Simulation summary

Task: estimate the r2SCAN meta-GGA result for AlGa3InSb5 [#160] (+1% (0001) biaxial strain).
Answer: lattice constant a 4.448 Å, lattice constant c 53.72 Å, density 5.195 g/cm³, mean distance to the nearest neighbour 2.679 Å, shortest distance from Al to its first shell of neighbours 2.678 Å and longest distance from Al to its first shell of neighbours 2.703 Å

Q: What does DFT (PBEsol) give for Ga3InPSb3 [#156] (uniaxially strained by +1% along [0001]) (remark: without LO-TO splitting)?
A: The top optical phonon is 327 cm⁻¹.

Q: What does vdW-DF2 give for Br3ClCsMgRb [#44]?
A: The energy of mixing from RbCsMgCl4 and RbCsMgBr4 in the I4mm structure is -11.32 meV/atom.

Task: estimate the DFT (PBEsol) result for HfO3Pb [#160] (remark: without LO-TO splitting).
Answer: top optical phonon 579 cm⁻¹

Q: What does DFT-LDA give for LuMg2Sr [#123]?
A: The density of states within about 0.2 eV of the Fermi level is 1.082 states/eV per atom.

Task: estimate the rMS-RPBEl result for NbPd [Pmma].
Answer: volume 16.0 Å³ per atom

Task: estimate the r²SCAN+rVV10 result for WMo2STe3Se2 [Cm] (+1.5% biaxial strain in the (001) plane).
Answer: longest distance from Mo to its first shell of neighbours 2.732 Å and strain normal to the (001) plane -1.064 %

Q: What does r2SCAN meta-GGA give for AgSn [#11]?
A: The density of states within about 0.2 eV of the Fermi level is 0.344 states/eV per atom and the mean Fermi velocity is 9.992 10⁵ m/s.

Task: estimate the HSE06+D3(BJ) result for BrCl2IN2 [#2].
Answer: bulk modulus 6 GPa

Task: estimate the rigid-ion Morse (force field) result for ordered Mg0.75Zn0.25O [#187] (uniaxially strained by +3% along [11-20]).
Answer: volume 11.2 Å³ per atom

Q: What does HISS give for Rh3Sc2Ti [#123]?
A: The computed band gap is 0.00 eV.

Task: estimate the DFT-LDA result for Pt2AgAu5 [I4/mmm].
Answer: density of states within about 0.2 eV of the Fermi level 0.440 states/eV per atom

Task: estimate the HSE06 hybrid DFT result for RbCN [Pmmn].
Answer: computed band gap 6.92 eV

Q: What does HSEsol give for CuNiSb [P4/nmm]?
A: The volume is 14.9 Å³ per atom.

Q: What does r²SCANh give for Cl6Cs2IrNa [#225] (uniaxially strained by -0.8% along [110])?
A: The computed smallest direct gap is 2.820 eV.

Q: What does DFT (PBEsol) give for AgMg2Pt [#65] (remark: doubtful: it relaxed to a cell whose proportions differ from the given one's by over 8%)?
A: The bulk modulus is 102 GPa.

Q: What does SevenNet-0 (machine-learned potential) give for BaGa2O4 [#182]?
A: The volume is 16.6 Å³ per atom.

Q: What does r2SCAN meta-GGA give for BaGeSi2Zn [#119]?
A: The resistivity times mean free path, ρλ (along c) is 99.72 10⁻¹⁶ Ω m².

Q: What does HSE06 hybrid DFT give for As2EuMg2 [#164]?
A: The lowest optical phonon at the zone centre (negative if imaginary) is 94.60 cm⁻¹.

Measurements on In2Te3 (sphalerite, high-temperature, F-43m) find a band gap of 1.0 eV (298 K, approximate).
Task: estimate the B3PW91 result for In2Te3 [#11].
Answer: computed band gap 1.26 eV

Q: What does r2SCAN meta-GGA give for IrRh5Ni3 [P31m]?
A: The lowest optical phonon at the zone centre (negative if imaginary) is 101.3 cm⁻¹.

Task: estimate the DFT (PBEsol) result for CCdN2 [#166] (+1.5% [1-100] uniaxial strain, lateral dimensions fixed).
Answer: computed smallest direct gap 2.310 eV

Q: What does HSE06 hybrid DFT give for Ca2ISb [#166]?
A: The computed band gap is 1.87 eV.

Q: What does r2SCAN meta-GGA give for HfN6Nb2Ti2Zr [#38]?
A: The energy of formation is -1.65 eV per atom.

Task: estimate the MACE-MPA-0+D3(BJ) (machine-learned potential) result for Ba2BiNbO6 [#12] (uniaxially strained by -0.8% along [001]).
Answer: volume 16.1 Å³ per atom

Task: estimate the DFT (PBEsol) result for B2Bi5Ga2In [#160] (lattice parameters set to InGa2B2Sb5 values) (remark: without LO-TO splitting).
Answer: top optical phonon 513 cm⁻¹

Task: estimate the WC result for C6MoSi5 [#156].
Answer: density of states within about 0.4 eV of the Fermi level 0.185 states/eV per atom

Q: What does r2SCAN meta-GGA give for BiBr6Na2Rb [#146]?
A: The computed smallest direct gap is 4.067 eV.

Q: What does r2SCAN meta-GGA give for PtScZn [#107]?
A: The energy of formation is -0.92 eV per atom.

In the lab, unstrained SnTe (Fm-3m) shows a band gap of 0.18 eV.
Q: What does DFT-LDA give for beta-SnTe (+3% [110] uniaxial strain, lateral dimensions fixed)?
A: The computed band gap is 0.00 eV.

Task: estimate the AM05 result for PdSb3Zr2 [#115].
Answer: volume 21.7 Å³ per atom

Task: estimate the mBEEF result for tetragonal scheelite BiO4V (-1.5% (110) biaxial strain).
Answer: computed smallest direct gap 2.389 eV